Simulation summary

Calculations on the (110) surface plane of tetragonal TaYO4 (#109) (9.8 Å film) with MACE-MPA-0 (machine-learned potential) yield a specific surface energy of 0.81 J m⁻².

With DFT (PBEsol), we obtain for the (10-10) surface plane of hexagonal SnPtU (#189) (12.6 Å film) (remark: doubtful: the result may have an error that comes from the set-up or the analysis) a maximum spin magnetic moment on a single atom of 2.375 μ_B.

Calculations on Ga substituting for Zr in ZrS3 (P21/m) (1 in 8) with r2SCAN+rVV10 yield an a-axis length of 5.144 Å, a b-axis length of 3.653 Å, a c of 9.106 Å, a mean distance between the dopant and its 8 nearest neighbours of 2.754 Å and a per-atom volume change ΔV/V_0 of 1.602 %.

With r2SCAN meta-GGA, we obtain for a neutral missing Ba atom (v_Ba) (site 1 of 2) in trigonal MoTi2Ba3O9 (#164) (30-atom cell) an average outward breathing displacement of the defect's nearest neighbours of 0.015 Å and a largest host-atom relaxation distance of 0.142 Å.